Simulation summary

PBE+D3 run on GeSn3O8 (P3) (remark: doubtful: it includes the strain energy of another functional's geometry) finished: formation energy = -1.25 eV per atom
DFT (PBE) run on tetragonal Ga2NiSe4 (I-42m, no. 121), (101) surface plane, 9.8-Å-thick slab finished: ionization potential = 5.43 eV
DFT (PBEsol) run on orthorhombic AlGa2P2As (Imm2, no. 44), (010) surface plane, 3.9-Å-thick slab finished: electron affinity = 3.67 eV
DFT (PBEsol) run on monoclinic HfAg2BaO4 (C2/m, no. 12), (010) surface plane, 5.1-Å-thick slab finished: electron affinity = 2.99 eV
r²SCAN+rVV10 run on IrO2 (P42/mnm), Ga substituting for Ir, 1 in 8 finished: density of states within about 0.4 eV of the Fermi level = 0.451 states/eV per atom
DFT (PBE) run on trigonal ordered Ge0.25Si0.75 (P3m1, no. 156), neutral H interstitial defect (H_i), in the silicon-rich limit, using a cell of 48 atoms (remark: doubtful: it includes the strain energy of another functional's geometry) finished: formation energy = 1.67 eV
PBEsol+D3(BJ) run on tetragonal AlAs (I-4m2, no. 119), Ge at the As position (Ge_As), 1-in-27 doping, with -1% equibiaxial strain parallel to (001) (remark: doubtful: it includes the strain energy of another functional's geometry) finished: substitution energy = 1.93 eV
PBEsol+D3(BJ) run on tetragonal Na4H3F (P4/mmm, no. 123), (110) surface plane, 7.1-Å-thick slab (remark: doubtful: it includes the strain energy of another functional's geometry) finished: surface energy = 0.47 J/m²
DFT (PBE) run on Tc, (0001) surface slab, around 9 angstroms thick, outermost technetium swapped out for iron finished: density of states within about 0.2 eV of the Fermi level = 1.895 states/eV per atom, spin polarisation near the Fermi level = -60.33 %, largest spin moment on one atom = 2.786 μB
DFT (r2SCAN) run on tetragonal ordered LiBr0.5Cl0.5 (P4/mmm, no. 123) (remark: doubtful) finished: hole mass (harmonic mean over directions) = 1.177 m_e
PET-OMat-S (machine-learned potential) run on monoclinic Ga3AsPN (P21, no. 4) finished: shear modulus (Hill average) = 55.48 GPa, Young's modulus (Hill average) = 137.6 GPa, highest zone-centre vibration of the computed cell = 523.0 cm⁻¹, energy of mixing from Ga3P2N and Ga3As2N in the Cmc21 structure = 3.243 meV/atom, Poisson's ratio (Hill average) = 0.240, Vickers hardness (empirical estimate) = 8.377 GPa
HSE06@PBE run on antifluorite Na2Se, (110) surface plane, 4.8-Å-thick slab finished: ionization potential = 5.02 eV
PBE+D3(BJ) run on TaMoS4 (P-6m2), Ga substituting for Mo, 1 in 4 finished: substitution energy = 4.39 eV
PBE+D3(BJ) run on CdI2-type PtSe2, two-dimensional structure, N = 4 layers finished: cleavage energy = 0.73 J/m²
DFT (PBE) run on orthorhombic CuPt3 (Pmmm, no. 47), (110) surface plane, 4.5-Å-thick slab finished: mean distance to the nearest neighbour = 2.719 Å, distance between the film's outermost nuclei = 2.347 Å, shortest distance between two atoms = 2.708 Å
DFT (PBEsol) run on monoclinic ordered Sn0.5Ge0.25Si0.25O2 (Pm, no. 6), neutral vacant O site (Va_O) (site 2 of 8), 48-site supercell, all Δμ = 0 relative to the elemental phases finished: formation energy = 4.70 eV
DFT-LDA run on monoclinic B6P5As (Cm, no. 8), Si at the P position (Si_P) (site 5 of 5), 10% Si-doped finished: computed widest gap near the Fermi level = 0.953 eV, computed gap between filled and empty levels = 0.000 eV
DFT (r2SCAN) run on monoclinic ZnMgSiO4 (C2/m, no. 12) finished: volume = 10.5 Å³ per atom
DFT-LDA run on rhombohedral AlTiO3 (R3c, no. 161), (11-20) surface plane, 4.9-Å-thick slab finished: work function = 3.85 eV
DFT (r2SCAN) run on tetragonal PtPd (P4/nmm, no. 129), (100) surface plane, 8.2-Å-thick slab finished: work function = 5.11 eV
DFT (PBE) run on diamond (C), (110) surface plane, 5.0 Å layer with hydrogen surface passivation finished: electron affinity = 1.18 eV
DFT (PBE) run on cubic SrHfO3 (Pm-3m) finished: lattice constant a = 4.139 Å [observed: a = 4.08 Å (E2_1 (perovskite type), listed as cubic, diffraction)]
PBE+D3(BJ) run on rhombohedral TaSSe (R3m, no. 160), two-dimensional structure, N = 2 layers finished: density of states within about 0.2 eV of the Fermi level = 0.770 states/eV per atom
rev-vdW-DF2 run on NiP2SnSe6 (C2) finished: volume = 24.1 Å³ per atom